Calculated properties

Q: What does PBEsol give for Ta3VC4 (space group P21/m) (-1% biaxial strain in the (001) plane)?
A: The electronic DOS in a window of about ±0.4 eV centered on the Fermi energy is 0.375 states/eV per atom, the strain energy E_s is 4.338 meV atom⁻¹ and the direction-averaged in-plane stress σ_ip (positive for tension) is -6.602 GPa.